r²SCAN with HSE06 band edges gives Si on As's site in Ag3AsS4 (Pmn21) (in the growth that favours it most) an energy of defect formation with the Fermi level at the gap centre of 0.16 eV.